Simulation summary

Q: What does r2SCAN0+SOC give for BaSrZnTeO6 in F-43m?
A: The V/N is 12.8 A^3/atom.

Task: estimate the DFT (PBEsol) result for SnGe3C2 in P3m1.
Answer: Debye temperature from elastic constants 381.7 K

Q: What does DFT (PBEsol) give for MgCdZn2Te4 in P-42m?
A: The harmonic mean of the directional hole effective masses is 0.232 m₀, the polycrystalline shear modulus in the Voigt-Reuss-Hill approximation is 17.10 GPa, the polycrystalline Young's modulus (Hill) is 45.40 GPa, the elastic tensor component C11 is 57.08 GPa and the elastic tensor component C12 is 36.16 GPa.

Task: estimate the r2SCAN meta-GGA result for CuScAl4O8 in R3m (remark: doubtful).
Answer: harmonic mean of the directional hole effective masses 6.048 m₀

Task: estimate the PBE0-1/3 result for InAl2P2N in Imm2.
Answer: theoretical band gap 3.03 eV

Task: estimate the HSE06+BSE result for MgCd2F6 in P-31m (on the lattice of MgZn2F6).
Answer: EB of the lowest-lying direct exciton 1.315 eV and RI at 589 nm (incl. excitons) 1.602

Q: What does DFT (PBEsol) give for W2MoPd in P4/mmm?
A: The wavenumber of the lowest-lying optical phonon at the Brillouin zone centre (negative if imaginary) is 117.8 cm-1.

Q: What does PET-MAD-S 1.6 (machine-learned potential) give for RaN2 in C2/c (remark: without LO-TO splitting)?
A: The top zone-centre optical mode is 1332 cm-1.

Q: What does WC give for LaCuP in P6_3/mmc (remark: doubtful: the average over energy may be far from the value at the Fermi level itself, and can even change the other way)?
A: The density of states N(E) averaged over approximately EF ± 0.2 eV is 0.772 states/eV per atom.

Q: What does PET-OMat-S (machine-learned potential) give for Ba3La3AlGa2Si3 in C2 (remark: without LO-TO splitting)?
A: The top zone-centre optical mode is 312 cm-1.

Q: What does PET-OMAD-S (machine-learned potential) give for In2GaAl2N5 in I-4m2?
A: The K0 is 165 GPa.

Task: estimate the DFT (PBEsol) result for BaClBr in P4/nmm (on the lattice of SrClBr).
Answer: theoretical band gap 4.63 eV